Calculated properties

[DFT (LDA)] polar Pca2₁ phase of Hf0.5Zr0.5O2 with 6.25 cat.% Mg and compensating vacancies on 3.12% of O sites, (001)-oriented film at 0% biaxial strain, single Hf15Zr15Mg2O62 special quasirandom structure, lowest unconstrained polarization-switching path found for 32 formula units (remark: not checked against measurements): switching barrier Eb = 22.4 meV per formula unit
[r2SCAN ΔSCF on r2SCAN+rVV10 geometries] bare monoclinic HfO2(-111), surface Hf atom (bonded to 5 O, and to F of the adsorbate; 1.0 Å below the adsorbate-free surface's top heavy atom) beside the adsorbed product of the step WF5* → WF4* + F* (earlier: WF6 dissociates at its bond to F), coverage 0.76 per nm² (remark: its lab check passed, but had no case like this; its calibration, in a metal, may not carry over; the product may have lower forms; less sure for a transition metal in a compound): Hf 4f7/2 BE (vs. E_vac of the adsorbate-free surface, one-point calibration to experiment) = 22.02 eV
[HSE06 ΔSCF on r2SCAN+rVV10 geometries] hydroxylated α-Al2O3(0001) (15.3 bridging OH/nm²), C atom (in a molecule with no bond to the surface; bonded to 2 C and 2 Co) of intact adsorbed dicobalt hexacarbonyl tert-butylacetylene, coverage 0.73 × 10¹⁴ cm⁻² (remark: its lab check passed, but had no case like this): C 1s BE (vs. E_vac of the adsorbate-free surface, one-point calibration to experiment) = 289.40 eV
[harmonic transition-state theory on RPBE//rev-vdW-DF2] elementary step Al(CH2CHCH2)I* + * → Al(CH2CHCH2)* + I* on NiAl(100) with Al termination: log10 k_fwd (s⁻¹) at 200 °C = 10.8, log10 k_fwd (s⁻¹) at 300 °C = 11.0, log10 k_fwd (s⁻¹) at 400 °C = 11.2, log10 of the reverse rate coefficient in s⁻¹ per surface site at 300 °C, for unit coverages of the reacting species = 8.8
[RPBE on r2SCAN geometries] Mo3Si (space group Pm-3n), dissolved Pd, rich limits set by the pure elements or spontaneous vacancies, ignoring other compounds (remark: not checked against measurements): equilibrium Ea for interstitial diffusion from the ground-state site, Mo-rich = 6.72 eV, equilibrium Ea for interstitial diffusion from the ground-state site, Si-rich = 5.95 eV
[HSE06 on r2SCAN geometries] a-InZnO (In:Zn = 2:1), O atom (bonded to 2 In and 1 Zn; 3.75 Å from the defect) at interstitial H (charge -1; as a hydroxyl; nearest metals Zn at 2.4 Å, Zn at 2.7 Å, Zn at 2.7 Å, In at 2.8 Å and In at 2.9 Å) (remark: such values missed their lab check; a learned potential made the glass; it may ionize in a larger cell; metals trap two of the electrons, and in HSE06 such forms are almost never as stable as charge +1; includes a lasting rearrangement of the glass): oxygen-17 quadrupolar coupling C_Q = 5.41 MHz
[r2SCAN+rVV10//rev-vdW-DF2] reaction Ru(tmm)(CO)3* → Ru(tmm)(CO)2* + CO* on Ru(10-15) precovered with 8.9 CO per nm², 1.69 nm² cell, tmm: trimethylenemethane (remark: the same calculation in rev-vdW-DF2 missed its lab check on clean surfaces' barriers; an adsorbed state may be short-lived): ETS − EIS, with the adsorbed reactant as initial state = 0.12 eV
[LDA on r2SCAN+rVV10 geometries] shorted FeCAP made of (111)-oriented Pca21 ZrO2 and Ru(0001) electrodes, 6 cation planes thick, hcp Ru strained to fit the film, abrupt single-domain model, polarization counted from cubic fluorite, with 1/2 O removed and 1/2 F added for each outermost cation at its top interface (remark: not checked against measurements): ΦBn(P↑) − ΦBn(P↓), averaged over both interfaces = 0.02 eV, energy per unit area for upward polarization relative to downward = -0.16 J m-2
[DD-r2SCAN] 4H-SiC (space group P63mc), Al_{Si}–Al_{Si}, hh configuration (hexagonal Si site + hexagonal Si site), total magnetic moment 1 μB for q = -1 and 0 μB for q = -2 (remark: the pair isn't bound at some charges): double acceptor level (-/2-) above Ev = 0.96 eV, double acceptor level (-/2-) below Ec = 2.55 eV
[DFT (r2SCAN)] ZB InP, C_{P}–S_{P}, charge 0, atom: In with 1 C at 2.21 Å, 2 P at 2.58 Å and 1 S at 2.75 Å, 2.2 Å from the defect: net Bader charge on In in the ground state = 0.94 e, Bader charge difference Δq of In (defective minus pristine crystal) = 0.12 e
[r2SCAN-D4/SMD//B3LYP-D4] the aqueous cleavage of the Si-Ge bond of SiF3-Ge(SiH3)3 (a cluster model of SiGe) by water, 3 further explicit waters, in pure water, associative path (remark: this method missed its lab check): Gibbs free energy of the reactant complex relative to the separated reactants at 25 °C = 19.1 kJ/mol, relative Gibbs energy of TS1 (Si-O bond forming and H transfer, 25 °C, separated reactants taken as zero) = 50.2 kJ/mol, free-energy difference at 25 °C (first intermediate, an adduct, minus separated reactants) = 1.3 kJ/mol, relative free energy of TS2 at 25 °C (Si-Ge cleavage, separated reactants taken as zero) = 44.5 kJ/mol, ΔG of the second intermediate vs. separated reactants (bond broken, new group bound to the center, 25 °C) = 23.6 kJ/mol, ΔG of the product complex vs. separated reactants (25 °C) = -66.3 kJ/mol
[rev-vdW-DF2//r2SCAN+rVV10] bare Ta(110), reaction MoF6 → MoF5* + F* (dissociative adsorption), 1.23 nm² cell (remark: not checked against measurements; other bonds change too; the path was followed in a higher electronic state): reaction energy with the separated reactants as the zero of energy, to the product = -3.09 eV
[PBE0-D3(BJ) on r2SCAN+rVV10 geometries] vitreous CaMgSi2O6, reaction Ca-O + NH3 → Ca-NH2 + H-O of one molecule with one Ca-O bond, one site picked for a low TS, d(Ca–O) = 2.38 Å, CN(attacked Ca) = 5 O, CN(leaving O) = 1 Si + 3 Ca, angles to the bond at O = 112°, 118°, 136° (remark: a learned potential made the glass): calculated Γ-point band gap of the cell before the molecule is introduced = 6.69 eV, calculated reactant-state energy gap of the cell at the Gamma point (molecule alongside) = 6.66 eV, calculated Γ-point band gap of the cell at the transition state = 5.39 eV, calculated Eg(Γ) of the product cell = 5.60 eV
[r2SCAN on HSE06 geometries] cubic Y2O3 (space group Ia-3), Zr on Y's site, charge 0, spin 1/2, on the Y site with 6 O at a mean 2.28 Å, about C3 symmetry, nucleus: Zr with 6 O at 2.17 to 2.25 Å, part of the defect and with the most spin (remark: hardly checked against measurements for such a metal; much of the isotropic part may be the PAW potential's error; the isotropic part is numerically unsure by about 3 MHz; the orbital term is left out, and may be large; the isotropic part lacks core polarization; in a test radical the isotropic part was over 25% off the all-electron value): isotropic hyperfine parameter a for zirconium-91 = -59.9 MHz
[r2SCAN-D4//ωB97X-D3(BJ)] reactant complex of the gas-phase protolysis Ru(Me-amd)2(CO)2 + (CH3)3CNH2 → Ru((CH3)3CNH)(Me-amd)(CO)2 + HMe-amd, singlet; HMe-amd: N,N'-dimethylacetamidine, Me-amd: N,N'-dimethylacetamidinate (remark: not checked against measurements): H_rel (298 K, separated reactants as zero) = -33.8 kJ/mol
[HSE06-D3//r2SCAN+rVV10] acetic acid adsorbed on fluorinated rutile GeO2(110), with 5.6 terminal F and 5.6 bridging F per nm², coverage 0.93 per nm², reacted: split into C2H4OF (with F from the surface, unbound) and O (on Ge), 1 C-O bond opened (remark: not checked against measurements; depends on the slab's thickness; other products may be lower): energy of reactive adsorption from the gas phase, negative for exothermic adsorption = -0.84 eV
[DFT (r2SCAN)] Co (space group Fm-3m), interstitial-interstitial C–H complex, 108-site cell, d(C–H) = 3.56 Å, 1 host neighbor in common, CN(C–Co) = 6, CN(H–Co) = 6 (remark: not checked against measurements; r2SCAN overstates cobalt's moment): binding energy of the complex (positive if association is favoured) = 0.077 eV
[r2SCAN on HSE06 geometries] ordered Hf0.5Zr0.5O2 (space group Pc), F_{O}–Si_{Hf}, polar orthorhombic phase, Hf and Zr in alternate (001) planes, charge 0, spin 1/2, on the O site with 2 Hf and 1 Zr at a mean 2.11 Å, about C1 symmetry, nucleus: O with 1 Si at 1.70 Å and 2 Zr at 2.11 to 2.26 Å, 1.7 Å from the atom with the most spin (remark: this charge is never the stable one; in a test radical the isotropic part was over 25% off the all-electron value): ¹⁷O Fermi contact term = -41.8 MHz, anisotropic part b of the ¹⁷O hyperfine interaction (A∥ = a_iso + 2b) = -5.87 MHz
[harmonic transition-state theory on optB88-vdW//rev-vdW-DF2] the reaction (CH3)2NNH2* → N(CH3)2* + NH2* on Rh(111) precovered with 9.9 F per nm², 1.01 nm² cell (remark: the same calculation in rev-vdW-DF2 missed its lab check on clean surfaces' barriers; the barrier may be too high, as the path starts above the reactants' lowest state; any barrier to entering the layer is left out; may be too fast, as any rise to the separated fragments isn't counted): log10 of the reactive sticking probability at 300 °C, assuming no blocking by the layer = 0.0
[DFT (r2SCAN)] CoSi (space group P213), free-standing 1.86 nm thick (110) film, 36 atomic layers, both faces Si-terminated and cut 0.58 Å above the next Co/Si layer, 300 K, current along [1-10] (remark: not checked against measurements; magnetic here, unlike the bulk, perhaps spuriously; functionals differ widely on its moments): ballistic conductance per unit width at E − EF = -0.2 eV = 5.68 G₀/nm, ballistic conductance per unit width at E − EF = -0.1 eV = 3.69 G₀/nm, ballistic conductance per unit width at E − EF = +0.1 eV = 3.38 G₀/nm, ballistic conductance per unit width at E − EF = +0.2 eV = 4.12 G₀/nm
[rev-vdW-DF2] the reaction MoF5* + H* → MoF4* + HF* on Si-terminated Mo5Si3(110) (remark: this method puts whole depositions too far uphill): reaction energy for separately adsorbed reactants and products = 1.32 eV
[ωB97M-V//ωB97X-D3(BJ)] gaseous Sb(NEtMe)2(OH), name: bis(ethylmethylamido)(hydroxo)antimony (remark: not checked against measurements; the ion is at best metastable): EA_adiab = -0.09 eV, anion vertical detachment energy = 1.40 eV
[HISS] interstitial N2 in amorphous In-Zn-O (In:Zn = 1:1) (remark: a learned potential made the glass; not checked against measurements; a lower hop is often missed; one hop doesn't show how mobile it is): standard deviation across sites next to voids of the minimum single-jump diffusion barrier of N2 (q = 0) = 0.86 eV
[hybrid DFT (HSE06)] substitutional S on the Si site with added H near the SiO2/Si(001) interface, 4.0 Å from interface 1 on the Si side (remark: one site in one model; shallow levels aren't counted): stable charge state throughout the Si band gap = 1 e
[r2SCAN molecular dynamics] MoS2, S PKA, 2H polytype (3 Mo neighbours), 150-atom box at 0 K on the r2SCAN+rVV10 lattice, knock-on aimed ~3° off one bond and away from its partner, 98° from head-on at a bonded neighbour, 133° from the c axis, clearing the S atom 4.8 Å ahead by 0.2 Å, single 9.09 eV knock-on run: potential energy relative to the perfect crystal at 4.37 fs = 0.53 eV, potential energy relative to the perfect crystal at 5.93 fs = 0.88 eV, potential energy relative to the perfect crystal at 9.18 fs = 1.73 eV, potential energy relative to the perfect crystal at 12.61 fs = 2.67 eV, potential energy relative to the perfect crystal at 18.29 fs = 4.10 eV, potential energy relative to the perfect crystal at 27.29 fs = 5.77 eV
[DFT (r2SCAN)] InAlP2 (P-4m2) with a substitutional Be concentration of 3.4×10²⁰/cm³ (3.12% of Al lattice sites), non-SOC calculation, ordered alloy host at its undoped r2SCAN lattice constants, periodic neutral impurity array (remark: not checked against measurements): Fermi velocity relative to that of the undoped band, corrected for supercell zone folding = 1, unfolded spectral weight at the Fermi level = 94 %, site-projected band weight on Be (Fermi surface) = 0.4 %, projection of the pristine host band onto the atom the dopant replaces, at the Fermi surface = 0.2 %
[r2SCAN with a full core hole] a-In–Ga–Zn–O with cation ratio In:Ga:Zn = 2:3:1, O atom (neighbours Ga at 1.85 Å (which has 4 O), Ga at 2.00 Å (5 O), In at 2.10 Å (6 O)), pristine, quenched model 8, 1 eV broadening, energies calibrated against the measured ZnO peak (remark: such values missed their lab check; a learned potential made the glass): oxygen K-edge photoabsorption onset (defined by σ reaching 0.25 Mb) = 532.07 eV, O K-edge XAS centroid (528–548 eV) = 538.85 eV, O K-edge XANES peak energy (peak 1 of 2) = 534.4 eV, absorption peak position E_peak at the O K edge (peak 2 of 2) = 540.8 eV
[DD-RSH-CAM] ordered GeSe0.25S0.75 (space group P-1), Si_{i}, atomically ordered alloy: minimum Si–S interatomic distance in charge state +4 = 2.14 Å, minimum Si–S interatomic distance in charge state +2 = 2.13 Å, minimum Si–S interatomic distance in charge state 0 = 2.14 Å, minimum Si–S interatomic distance in charge state -2 = 2.11 Å
[LAK on r2SCAN geometries] a-In–Ga–Zn–O with cation ratio In:Ga:Zn = 1:1:4, Zn atom (with a share of the trapped electrons; neighbours O at 2.01, 2.05 and 2.08 Å; nearest metal Zn at 2.44 Å; 4.5 Å from the defect) at interstitial H (charge -1; as a hydroxyl; nearest metals Zn at 2.3 Å, Zn at 2.5 Å, Zn at 2.5 Å, Zn at 2.6 Å and Zn at 2.9 Å) (remark: such values missed their lab check; a learned potential made the glass; metals trap two of the electrons, and in HSE06 such forms are almost never as stable as charge +1; includes a lasting rearrangement of the glass): electric quadrupole interaction constant C_Q(⁶⁷Zn) = 15.5 MHz, electric-field-gradient (EFG) asymmetry η = 0.60
[r2SCAN+rVV10] 2×2 In adatom structure of clean InN(000-1), reaction N2H4(g) → NH2* + NH2* (dissociative adsorption; NH2 goes to the In adatom and NH2 to the N rest atom) at an adatom and the nearest rest atom (bare In and bare N), surface cell area 1.30 nm²: zero-point vibrational contribution to the activation energy out of the adsorbed precursor state = -0.13 eV, ZPE(TS) − ZPE(separated reactants) = -0.05 eV, change in zero-point energy on adsorption, before reaction = 0.07 eV, zero-point correction to ΔE_rxn, from the separated reactants to the product = -0.02 eV
[ωB97M-V//PBE0-D3(BJ)] gas-phase reaction [BMe2(OAc)]2 → 2 BMe2(OAc) (remark: not checked against measurements): reaction Gibbs free energy at 298 K and 1 bar = 3 kJ/mol, reaction Gibbs free energy at 500 K and 1 bar = -37 kJ/mol, reaction Gibbs free energy at 700 K and 1 bar = -76 kJ/mol
[r2SCAN+rVV10//rev-vdW-DF2] bond-breaking step (CH3)2NNH2* → N(CH3)2* + NH2* on Ir(111) with a pre-adsorbed (Cp) layer of 1.9 nm⁻², 1.61 nm² surface supercell (remark: the same calculation in rev-vdW-DF2 missed its lab check on clean surfaces' barriers; the layer has a lower arrangement that the search missed): ETS − EIS, with the adsorbed reactant as initial state = 0.24 eV